Compound  Space group  Case  Theory  Remark  Result
VZnGa2  I-4m2  (100) surface, 7.3 Å film  PET-OMat-S (machine-learned potential)  -  surface energy σ 1.51 J m⁻²
Hf5Se9Te  P3m1  Sb substituting for Se (site 1 of 9), 1 in 27  HSE06+D3(BJ)  doubtful: it includes the strain energy of another functional's geometry  energy of substitution 3.08 eV
Ti₃GeO₈  P4̄m2, no. 115  neutral O interstitial (Oᵢ), 48 atoms/cell  HSE  -  calculated largest gap near EF 3.889 eV; calculated energy gap between occupied and unoccupied states 3.889 eV
YSc₂N₃  P4/nmm, no. 129  (100) surface plane, 9.8 Å thick  DFT-LDA  -  calculated electronic band gap 0.45 eV
Sr3Pd6Sn3AsP2  Fmm2  -  r²SCAN  -  electronic density of states near the Fermi level (within about 0.4 eV) 0.423 states/eV per atom; ΔE_mix vs. I4mm SrPd₂SnP and I4mm SrPd₂SnAs -5.313 meV/atom
CdZnS₂  Pmm2, no. 25  -  r²SCAN+D4  -  calculated largest gap near EF 1.870 eV; calculated energy gap between occupied and unoccupied states 1.870 eV
CaNiGa₄  Pmma, no. 51  -  r²SCAN  -  electronic density of states near the Fermi level (within about 0.4 eV) 0.289 states/eV per atom
TaNb₃C₂  Pmn2₁, no. 31  (100) surface plane, 6.1 Å thick  HSE  -  work function 3.34 eV
Nb4InGaB2  P-6m2  Zn substituting for Ga, 1 in 4  r²SCAN  -  lattice parameter a 3.227 Å; unit-cell parameter c 14.05 Å; doped-site bond distance d_avg, averaged over the 6 nearest neighbours 2.828 Å; relative variation of the volume per atom -0.018 %
Mn₂CoAl₂B₂  Cmmm, no. 65  (100) surface plane, 4.3 Å thick  r²SCAN+rVV10  doubtful: it includes the strain energy of another functional's geometry  surface energy σ 2.92 J m⁻²
In₂Al₃P₄Sb  R3m, no. 160  -  HSE  -  calculated electronic band gap 1.27 eV
BeZn3Se4  R3m  (11-20) surface, 5.8 Å film  HISS  -  calculated electronic band gap 3.32 eV